When tetragonal BaPtZn$_{2}$Ge in I4mm is calculated with HSEsol, the volume is 20.7 Å³/atom.